Simulation summary

- Re substituting for Mo at the Σ5 (310)[001] symmetric tilt grain boundary in bcc Mo, one Re atom per 0.31 nm² of boundary, pulled along its normal at 0 K with the lateral lattice held, 52-site bicrystal 5.2 Å across at its narrowest with boundaries 13 Å apart, strain counted from the clean bicrystal's length, tension positive: RPBE (remark: not fully relaxed) normal stress (at 18% strain) 16.1 GPa
- cubic Al (Fm$\bar{3}$m, No. 225), Br$_{\mathrm{i}}$ migration: r2SCAN + harmonic transition-state theory (remark: not checked against measurements; the small cell strains the interstitial, raising its energy; the small cell strains the saddle, raising its energy; the barrier differs much at the rougher settings that chose the path; most of the impurity would be trapped at vacancies, so a measured diffusivity would be lower) log10 of the diffusivity in m²/s (100 °C) -11.2, log10 of the diffusivity in m²/s (400 °C) -9.0, log10 of the diffusivity in m²/s (800 °C) -7.9, activation energy of diffusion (Arrhenius slope at 400 °C) 0.36 eV, log10 of the diffusion prefactor D0 in m²/s (400 °C) -6.2
- W2N (I41/amd), free-standing 0.79 nm thick (001) film, 12 atomic layers, both faces W-terminated and cut 0.14 Å above the next N layer: r2SCAN relaxed interlayer spacing (layers 1 and 2 from the top, negative as they have swapped) -0.284 Å, relaxed interlayer spacing (layers 2 and 3 from the top) 0.382 Å, relaxed interlayer spacing (layers 3 and 4 from the top) 1.592 Å
- atomic H adsorbed on Si-terminated tetragonal WSi$_{2}$(112) precovered with 9.6 H per nm², 1.24 nm² cell: rev-vdW-DF2 (remark: the layer rearranges into a higher form than its reference, and a lower one may exist) net Bader charge on the adsorbate -0.30 e, work function change on adsorption -0.13 eV, highest harmonic wavenumber of the adsorbate 1831 cm-1
- Ru(0001) (clean), band of the rock of CH3 bonded to N (mixed with the N-C stretch of CH2 bonded to N and Ru; the higher in wavenumber of 2 such; one mode per cell) at the reacting site after the step NMe2* → MeN=CH2* + H* (earlier: NMe2 is adsorbed alone), 1.0 nm² cell: r2SCAN+rVV10 (remark: such values missed their lab check in r2SCAN+rVV10; the product may have lower forms) harmonic wavenumber 1193 cm-1
- amorphous Ta$_{2}$O$_{5}$ bearing 4.7 OH groups per square nanometer, N atom (in C12H29N3Ta; bonded to 2 C and Ta; one of 2 alike) of the adsorbed product of the step O-H* + Ta(NtBu)(NEt2)3 → O-Ta(NtBu)(NEt2)2* + HNEt2, coverage 0.79 per nm²: PBEsol ΔSCF on r2SCAN+rVV10 geometries (remark: its lab check passed, but had no case like this; one small patch, and a learned potential made the glass; the surface is metastable, as it has a lower form; the product may have lower forms) core-level N 1s binding energy (from the vacuum level of the adsorbate-free surface, calibrated to one measured line) 401.93 eV
- RhAl (Pm-3m), Ca on Rh's site, rich limits set by the pure elements or spontaneous vacancies, ignoring other compounds: PBEsol on r2SCAN geometries (remark: not checked against measurements; may not be converged with the cell's size) solution energy (Rh-rich, Ca from bulk Ca) 4.01 eV, solution energy (Al-rich, Ca from bulk Ca) 2.07 eV
- additional nickel atom in the amorphous Hf$_{2}$Si$_{2}$O$_{5}$N$_{2}$ matrix, charge 0, mean over cells: PBEsol on r2SCAN geometries (remark: not checked against measurements; a learned potential made the glass) barrier to migrate 10 Å from its lowest site 2.07 eV
- tetragonal Nb$_{4}$N$_{3}$ (I4/mmm, No. 139), vacancy-assisted Bi migration, on Nb's site, paired with a vacancy of Nb: r2SCAN (remark: not checked against measurements; the host rearranges differently round the pair and the lone vacancy) solute-vacancy binding energy (positive if they attract) 2.05 eV
- sphalerite (ZnS), Ag-Al pair (Ag$_{\mathrm{Zn}}$–Al$_{\mathrm{Zn}}$), in its lowest form at each charge: HSE06 (remark: not checked against measurements) relaxation volume (charge +1, Fermi level at the valence band top) 8.3 Å³, relaxation volume (charge +1, Fermi level at the conduction band bottom) 18.4 Å³, slope of the formation energy with tensile biaxial strain in the (001) plane (charge +1, Fermi level at the valence band top, minimum over orientations) -77 meV/%, slope of the formation energy with tensile biaxial strain in the (001) plane (charge +1, Fermi level at the valence band top, maximum over orientations) -9 meV/%, slope of the formation energy with tensile strain under uniaxial stress along [110] (charge +1, Fermi level at the valence band top, minimum over orientations) -45 meV/%, slope of the formation energy with tensile strain under uniaxial stress along [110] (charge +1, Fermi level at the valence band top, maximum over orientations) 7 meV/%
- AlH(CH$_{2}$CHCH$_{2}$) on Al-terminated NiAl(100): r2SCAN+rVV10//rev-vdW-DF2 (remark: the same calculation in rev-vdW-DF2 missed its lab check; some starts fell apart, so it may be short-lived) formation energy (against Al(s), CH4(g) and H2(g)) 1.54 eV
- product complex of the gas-phase ligand exchange Ru(CH3)Cp(CO)2 + AlCl3 → RuCpCl(CO)2 + Al(CH3)Cl2, singlet: PW6B95-D3(BJ)//ωB97X-D3(BJ) (remark: not checked against measurements) enthalpy at 298 K relative to the separated reactants -74.8 kJ/mol